Calculated properties

[r2SCAN + Landauer transport] Σ43 (761)[-111] symmetric tilt grain boundary in bcc Mo (remark: this method missed its lab check): resistance-area product = 0.622 fΩ m², average electron reflection coefficient = 42.1 %, G/A (Landauer) = 0.6768 ×10¹⁵ S/m²
[PBEsol + Landauer transport] L12 Al3Sc(111) / about 10 Å of melt-quenched TiN / L12 Al3Sc(111) junction, lowest-energy of 3 small cells, bottom to top, close-packed rows parallel, twin-related leads (remark: the same calculation in r2SCAN missed its lab check on sharp joins of pure metals; a learned potential made the glass; the film has reacted with the leads; its magnetic state is unsure): resistance-area product = 5.16 fΩ m², average electron reflection coefficient = 73.6 %, G/A (Landauer) = 0.1426 ×10¹⁵ S/m²
[r2SCAN + Landauer transport] the Ta-terminated rock-salt TaN(111) / Al-terminated θ-CuAl2(110) junction, listed from the bottom up, matched at 7:3 surface cells, strained by up to 1.6%, each crystal's close-packed rows turned from the last one's by 17° (remark: this method missed its lab check on sharp joins of pure metals; an idealized interface; may not be converged; a lower structure may exist): resistance-area product = 2.57 fΩ m², average reflected fraction of electrons incident from the lower TaN crystal = 82.5 %, mean electron reflection probability for incidence from the upper CuAl₂ = 67.3 %, G/A (Landauer) = 0.2916 ×10¹⁵ S/m²
[LAK + Landauer transport] FCC Cu (111)/BCC W (110) (7 atomic layers)/FCC Cu (111) stack, stack listed bottom to top, 9:7:9 surface unit cells, maximum strain 1.7%, twist between close-packed rows of successive crystals 7° then 7°, leads twinned (remark: the same calculation in r2SCAN missed its lab check on sharp joins of pure metals; an idealized interface): resistance-area product = 5.19 fΩ m², average electron reflection coefficient = 85.3 %, G/A (Landauer) = 0.1643 ×10¹⁵ S/m²
[r2SCAN + Landauer transport] bcc Mo(110) / 4 atomic planes of hcp Ti(0001) / bcc W(110) junction, layers bottom-up, 15:14:15 surface cells, max. strain 1.2%, close-packed directions parallel (remark: this method missed its lab check on sharp joins of pure metals; an idealized interface): resistance-area product = 3.47 fΩ m², mean electron reflectivity seen from the lower Mo = 80.7 %, mean probability of electron backscattering into the upper W for incidence from that side = 72.9 %, G/A (Landauer) = 0.2215 ×10¹⁵ S/m²
[r2SCAN + Landauer transport] symmetric tilt grain boundary in hcp Ti with tilt axis [11̄00] and grain boundary plane (112̄7) (remark: this method missed its lab check; a lower structure may exist; may depend on the cell's size; may not be converged; its magnetic state is unsure): resistance-area product = 3.90 fΩ m², average electron reflection coefficient = 71.4 %, G/A (Landauer) = 0.1831 ×10¹⁵ S/m²
[r2SCAN + Landauer transport] the fcc Cu(111) / bcc Mo(110) junction, mean of 3 small samples, listed from the bottom up, matched at 10:8 surface cells, strained by up to 0.9%, each crystal's close-packed rows turned from the last one's by 6°, with about 50% of the atoms exchanged at random between the two interfacial planes (remark: this method missed its lab check on sharp joins of pure metals; the mixing is imposed, and needn't be stable): resistance-area product = 1.34 fΩ m²
[r2SCAN + Landauer transport] Al-terminated θ-CuAl2(110) / about 5 Å of melt-quenched TiN / Al-terminated θ-CuAl2(110) junction, average of 3 small cells, bottom to top, close-packed directions parallel (remark: this method missed its lab check on sharp joins of pure metals; a learned potential made the glass; the film has reacted with the leads; may not be converged): resistance-area product = 3.71 fΩ m²
[PBEsol + Landauer transport] the Σ3 (112)[1-10] symmetric tilt grain boundary in fcc Rh (remark: the same calculation in r2SCAN missed its lab check): resistance-area product = 0.386 fΩ m², average electron reflection coefficient = 47.0 %, G/A (Landauer) = 1.218 ×10¹⁵ S/m²
[PBEsol+SOC + Landauer transport] (101̄2) twin interface in WC-type TaN (remark: the same calculation in r2SCAN missed its lab check on pure metals' clean boundaries; sensitive to the cell, as the crystal has few channels; may not be converged): resistance-area product = 384 fΩ m², average electron reflection coefficient = 85.6 %, G/A (Landauer) = 0.002229 ×10¹⁵ S/m²
[LAK + Landauer transport] (1 0 1)//(1 1 2̄) asymmetric boundary (90°) in MnP-structured RhSi (remark: the same calculation in r2SCAN missed its lab check on pure metals' clean boundaries; sensitive to the cell, as the crystal has few channels): resistance-area product = 7.19 fΩ m², average reflection probability R for electrons incident from the (1 0 1) grain = 54.6 %, average reflection probability R for electrons incident from the (1 1 2̄) grain = 69.1 %, G/A (Landauer) = 0.08603 ×10¹⁵ S/m²
[LAK + Landauer transport] Σ11 (113)[1-10] symmetric tilt grain boundary in fluorite NiSi2 (remark: the same calculation in r2SCAN missed its lab check on pure metals' clean boundaries): resistance-area product = 3.69 fΩ m², average electron reflection coefficient = 65.8 %, G/A (Landauer) = 0.1782 ×10¹⁵ S/m²
[LAK + Landauer transport] fcc-Cu Σ5 [001]/(210) STGB (remark: the same calculation in r2SCAN missed its lab check): resistance-area product = 0.146 fΩ m², average electron reflection coefficient = 14.4 %, G/A (Landauer) = 0.9878 ×10¹⁵ S/m²
[LAK + Landauer transport] the hcp Ru(0001) / about 10 Å of melt-quenched W5Si3 / hcp Ru(0001) junction, the lowest in energy of 3 small samples, listed from the bottom up, close-packed rows parallel (remark: the same calculation in r2SCAN missed its lab check on sharp joins of pure metals; a learned potential made the glass): resistance-area product = 2.65 fΩ m², average electron reflection coefficient = 81.8 %, G/A (Landauer) = 0.3085 ×10¹⁵ S/m²
[r2SCAN + Landauer transport] C11b MoSi2(110) / C54 TiSi2(001) junction, listed from the bottom up, strained by up to 2.8%, close-packed rows parallel, with a the shortest axis and c the longest (remark: this method missed its lab check on sharp joins of pure metals; an idealized interface; sensitive to the cell, as the crystal has few channels): resistance-area product = 11.0 fΩ m², average reflected fraction of electrons incident from the lower MoSi₂ crystal = 46.5 %, mean electron reflection probability for incidence from the upper TiSi₂ = 89.0 %, G/A (Landauer) = 0.06133 ×10¹⁵ S/m²
[PBEsol + Landauer transport] the (221)[1-10] symmetric tilt grain boundary in C11b MoSi2 (remark: the same calculation in r2SCAN missed its lab check on pure metals' clean boundaries; sensitive to the cell, as the crystal has few channels): resistance-area product = 23.9 fΩ m², average electron reflection coefficient = 75.1 %, G/A (Landauer) = 0.03145 ×10¹⁵ S/m²